Computed values

LaPdAl4 (space group Pmma) by r²SCAN => unscreened free-electron (Drude) plasma energy 3.01 eV, minimum Drude plasma frequency over polarization directions 2.59 eV, lowest plasmon frequency 14.28 eV, absorptance averaged over the solar spectrum in the opaque limit 40 %, luminous transmittance of a 10 nm thick film 15 %, width of the energy range where the principal components of Re ε differ in sign 0.00 eV
TiPt2Cu (space group Pmmn) by r²SCAN => unscreened free-electron (Drude) plasma energy 4.68 eV, minimum Drude plasma frequency over polarization directions 3.34 eV, lowest plasmon frequency 23.77 eV, absorptance averaged over the solar spectrum in the opaque limit 41 %, luminous transmittance of a 10 nm thick film 15 %, width of the energy range where the principal components of Re ε differ in sign 0.00 eV
Sc4NiIr2 (space group R-3m) by r²SCAN => unscreened free-electron (Drude) plasma energy 4.11 eV, lowest plasmon frequency 11.83 eV, −ε1/ε2 at 633 nm 0.24, absorptance averaged over the solar spectrum in the opaque limit 47 %, luminous transmittance of a 10 nm thick film 35 %, width of the energy range where the principal components of Re ε differ in sign 0.00 eV
HfRh5In4 (space group P4/mmm) by r²SCAN => unscreened free-electron (Drude) plasma energy 3.63 eV, minimum Drude plasma frequency over polarization directions 2.52 eV, lowest plasmon frequency 12.57 eV, absorptance averaged over the solar spectrum in the opaque limit 48 %, luminous transmittance of a 10 nm thick film 31 %, width of the energy range where the principal components of Re ε differ in sign 0.00 eV
SmPtGe2 (space group Immm) by r²SCAN => unscreened free-electron (Drude) plasma energy 3.48 eV, minimum Drude plasma frequency over polarization directions 2.52 eV, lowest plasmon frequency 15.99 eV, absorptance averaged over the solar spectrum in the opaque limit 49 %, luminous transmittance of a 10 nm thick film 25 %, width of the energy range where the principal components of Re ε differ in sign 0.00 eV
Ti3Rh4Au (space group P4/mmm) by r²SCAN => unscreened free-electron (Drude) plasma energy 3.04 eV, minimum Drude plasma frequency over polarization directions 2.42 eV, lowest plasmon frequency 10.14 eV, absorptance averaged over the solar spectrum in the opaque limit 41 %, luminous transmittance of a 10 nm thick film 14 %, width of the energy range where the principal components of Re ε differ in sign 0.00 eV
Ca5CuZn4 (space group P4/mmm) by r²SCAN => unscreened free-electron (Drude) plasma energy 5.77 eV, minimum Drude plasma frequency over polarization directions 5.49 eV, lowest plasmon frequency 9.73 eV, −ε1/ε2 at 633 nm 0.60, absorptance averaged over the solar spectrum in the opaque limit 29 %, luminous transmittance of a 10 nm thick film 45 %
YbAg (space group Pm-3m) by r²SCAN => unscreened free-electron (Drude) plasma energy 5.39 eV, lowest plasmon frequency 11.53 eV, −ε1/ε2 at 633 nm 0.58, absorptance averaged over the solar spectrum in the opaque limit 31 %, luminous transmittance of a 10 nm thick film 39 %, average interband ε₂ between 800 and 2500 nm 36
Sc3Zn3Ga2 (space group Cmcm) by r²SCAN => unscreened free-electron (Drude) plasma energy 2.82 eV, minimum Drude plasma frequency over polarization directions 2.33 eV, lowest plasmon frequency 13.91 eV, −ε1/ε2 at 633 nm 0.29, absorptance averaged over the solar spectrum in the opaque limit 43 %, luminous transmittance of a 10 nm thick film 33 %
Pt3Au2 (space group R-3m) by r²SCAN => unscreened free-electron (Drude) plasma energy 6.80 eV, minimum Drude plasma frequency over polarization directions 5.92 eV, −ε1/ε2 at 633 nm 0.78, absorptance averaged over the solar spectrum in the opaque limit 27 %, luminous transmittance of a 10 nm thick film 23 %, width of the energy range where the principal components of Re ε differ in sign 0.00 eV
Ta3VCr8 (space group P3m1) by r²SCAN => unscreened free-electron (Drude) plasma energy 3.09 eV, minimum Drude plasma frequency over polarization directions 2.99 eV, lowest plasmon frequency 10.22 eV, absorptance averaged over the solar spectrum in the opaque limit 38 %, luminous transmittance of a 10 nm thick film 10 %, width of the energy range where the principal components of Re ε differ in sign 0.00 eV
TaSi (space group P2_13) by r²SCAN => unscreened free-electron (Drude) plasma energy 4.41 eV, lowest plasmon frequency 20.53 eV, absorptance averaged over the solar spectrum in the opaque limit 47 %, luminous transmittance of a 10 nm thick film 23 %, average interband ε₂ between 800 and 2500 nm 30
PtSn2Bi2Se2 (space group C2/m) by r²SCAN+rVV10 => unscreened free-electron (Drude) plasma energy 3.33 eV, minimum Drude plasma frequency over polarization directions 2.16 eV, lowest plasmon frequency 15.94 eV, absorptance averaged over the solar spectrum in the opaque limit 46 %, luminous transmittance of a 10 nm thick film 19 %, width of the energy range where the principal components of Re ε differ in sign 0.00 eV
Ba2Pd4Sn3As (space group P-4m2) by r²SCAN => unscreened free-electron (Drude) plasma energy 3.78 eV, minimum Drude plasma frequency over polarization directions 2.27 eV, lowest plasmon frequency 11.26 eV, −ε1/ε2 at 633 nm 0.83, absorptance averaged over the solar spectrum in the opaque limit 39 %, luminous transmittance of a 10 nm thick film 46 %
TiNi7 (space group P-6m2) by r²SCAN => unscreened free-electron (Drude) plasma energy 3.44 eV, minimum Drude plasma frequency over polarization directions 3.25 eV, lowest plasmon frequency 10.79 eV, −ε1/ε2 at 633 nm 0.11, absorptance averaged over the solar spectrum in the opaque limit 34 %, luminous transmittance of a 10 nm thick film 17 %
Sc5Ni2As (space group I4/mcm) by r²SCAN => unscreened free-electron (Drude) plasma energy 1.73 eV, minimum Drude plasma frequency over polarization directions 1.58 eV, lowest plasmon frequency 14.41 eV, −ε1/ε2 at 633 nm 0.16, absorptance averaged over the solar spectrum in the opaque limit 45 %, luminous transmittance of a 10 nm thick film 35 %
LaMoPO (space group P4/nmm) by r²SCAN => unscreened free-electron (Drude) plasma energy 2.79 eV, minimum Drude plasma frequency over polarization directions 0.31 eV, lowest plasmon frequency 15.37 eV, absorptance averaged over the solar spectrum in the opaque limit 60 %, luminous transmittance of a 10 nm thick film 30 %, width of the energy range where the principal components of Re ε differ in sign 0.33 eV
HfZrO (space group P3m1) by r²SCAN => unscreened free-electron (Drude) plasma energy 4.23 eV, minimum Drude plasma frequency over polarization directions 3.53 eV, lowest plasmon frequency 7.66 eV, absorptance averaged over the solar spectrum in the opaque limit 49 %, luminous transmittance of a 10 nm thick film 28 %, width of the energy range where the principal components of Re ε differ in sign 0.00 eV
Mg8Au3Bi2 (space group Cmmm) by r²SCAN => unscreened free-electron (Drude) plasma energy 3.28 eV, minimum Drude plasma frequency over polarization directions 2.98 eV, lowest plasmon frequency 10.88 eV, absorptance averaged over the solar spectrum in the opaque limit 44 %, luminous transmittance of a 10 nm thick film 24 %, width of the energy range where the principal components of Re ε differ in sign 0.00 eV
Mg4Ag4Ga3 (space group C2/m) by r²SCAN => unscreened free-electron (Drude) plasma energy 5.69 eV, minimum Drude plasma frequency over polarization directions 4.46 eV, lowest plasmon frequency 10.83 eV, −ε1/ε2 at 633 nm 0.40, absorptance averaged over the solar spectrum in the opaque limit 26 %, luminous transmittance of a 10 nm thick film 13 %
Nb2Ru3Sn (space group Cmmm) by r²SCAN => unscreened free-electron (Drude) plasma energy 4.04 eV, minimum Drude plasma frequency over polarization directions 2.44 eV, lowest plasmon frequency 12.46 eV, absorptance averaged over the solar spectrum in the opaque limit 43 %, luminous transmittance of a 10 nm thick film 11 %, width of the energy range where the principal components of Re ε differ in sign 0.00 eV
NbAuIn2 (space group P4/mmm) by r²SCAN => unscreened free-electron (Drude) plasma energy 4.20 eV, lowest plasmon frequency 13.40 eV, absorptance averaged over the solar spectrum in the opaque limit 52 %, luminous transmittance of a 10 nm thick film 25 %, width of the energy range where the principal components of Re ε differ in sign 0.00 eV, average interband ε₂ between 800 and 2500 nm 14
YScZnGa (space group F-43m) by r²SCAN => unscreened free-electron (Drude) plasma energy 3.65 eV, lowest plasmon frequency 13.62 eV, threshold photon energy ħω_ib for interband absorption 0.39 eV, absorptance averaged over the solar spectrum in the opaque limit 46 %, luminous transmittance of a 10 nm thick film 21 %, average interband ε₂ between 800 and 2500 nm 20
HfVSi (space group P4/nmm) by r²SCAN => unscreened free-electron (Drude) plasma energy 3.86 eV, minimum Drude plasma frequency over polarization directions 2.84 eV, lowest plasmon frequency 18.66 eV, absorptance averaged over the solar spectrum in the opaque limit 43 %, luminous transmittance of a 10 nm thick film 21 %, width of the energy range where the principal components of Re ε differ in sign 0.00 eV